We ran RPBE at r2SCAN's lattice on Al on Si's site next to Al on Si's site in Si2N2O (space group Cmc21) (charge -1, C1 symmetry, atom: the defect's Al, with 1 O and 3 N as neighbours) and found that its ωE (stiffest axis, all other atoms clamped) is 563 cm^-1.

When a substitutional Be atom (Be_Si) in diamond cubic silicon (charge -1, C3v but nearly Td symmetry, atom: the defect's Be, with 4 Si as neighbours) is calculated with DFT (r2SCAN) (remark: a nearby empty level may soften the modes too much), the ωE (stiffest axis, all other atoms clamped) is 537 cm^-1, the Einstein-oscillator wavenumber ν̃_E for one atom vibrating along its second-stiffest axis in an otherwise rigid lattice is 460 cm^-1 and the lowest principal Einstein frequency of the atom with the rest of the lattice held fixed is 429 cm^-1.

When Ge on Si's site next to P on Si's site in α-quartz SiO2 (space group P3221) (charge +1, C1 symmetry, atom: the defect's P, with 4 O as neighbours) is calculated with HSE06 at r2SCAN's lattice, the ωE (stiffest axis, all other atoms clamped) is 788 cm^-1.

When F on C's site in 4H-SiC (space group P63mc) (4H polytype, charge +1, Cs symmetry, atom: the defect's F, with 2 Si as neighbours) is calculated with DFT (r2SCAN), the ωE (stiffest axis, all other atoms clamped) is 386 cm^-1, the Einstein-oscillator wavenumber ν̃_E for one atom vibrating along its second-stiffest axis in an otherwise rigid lattice is 334 cm^-1 and the lowest principal Einstein frequency of the atom with the rest of the lattice held fixed is 253 cm^-1.